DFT results

- gaseous LiCl, name: lithium chloride: ωB97X-D3(BJ) zero-point energy 0.041 eV, harmonic wavenumber 659 cm-1
- gaseous RhMe⁺, doublet, cation of: methylrhodium: ωB97X-D3(BJ) zero-point energy 0.939 eV, lowest harmonic wavenumber 533 cm-1, highest harmonic wavenumber 3148 cm-1
- gaseous TaCl5(thf), name: pentachloro(tetrahydrofuran)tantalum: ωB97X-D3(BJ) zero-point energy 3.467 eV
- gaseous MnBr(CO)⁻, quartet, anion of: bromo(carbonyl)manganese: ωB97X-D3(BJ) (remark: the ion may have a lower form) zero-point energy 0.216 eV, lowest harmonic wavenumber 68 cm-1, highest harmonic wavenumber 1803 cm-1
- gaseous Pd(allyl)2, name: bis(allyl)palladium: ωB97X-D3(BJ) zero-point energy 3.873 eV
- gaseous Zr(tBu)Cl3⁺, doublet, cation of: (tert-butyl)trichlorozirconium: ωB97X-D3(BJ) zero-point energy 3.355 eV
- gaseous AlBrI2, name: bromodiiodoaluminium: ωB97X-D3(BJ) zero-point energy 0.091 eV
- gaseous BH2(OtBu)⁺, doublet, cation of: (tert-butoxy)borane: ωB97X-D3(BJ) zero-point energy 3.867 eV
- gaseous NiCl2(thf)⁻, doublet, anion of: dichloro(tetrahydrofuran)nickel: ωB97X-D3(BJ) zero-point energy 3.305 eV
- gaseous ZrCl3(NEtMe), name: trichloro(ethylmethylamido)zirconium: ωB97X-D3(BJ) zero-point energy 3.125 eV
- gaseous MnCpF, name: (cyclopentadienyl)fluoromanganese: ωB97X-D3(BJ) zero-point energy 2.322 eV
- gaseous Y(SH)3⁺, doublet, cation of: tris(sulfanyl)yttrium: ωB97X-D3(BJ) zero-point energy 0.728 eV, lowest harmonic wavenumber 73 cm-1, highest harmonic wavenumber 2731 cm-1
- gaseous InCl3(OMe2)⁺, doublet, cation of: trichloro(dimethyl ether)indium: ωB97X-D3(BJ) zero-point energy 2.335 eV
- gaseous Fe(C4H6)(CO)⁻, quartet, anion of: (butadiene)(carbonyl)iron: ωB97X-D3(BJ) zero-point energy 2.519 eV
- gaseous RhHF2, name: difluorohydridorhodium: ωB97X-D3(BJ) zero-point energy 0.284 eV
- gaseous AlMe(OH)2⁺, doublet, cation of: dihydroxo(methyl)aluminium: ωB97X-D3(BJ) zero-point energy 1.600 eV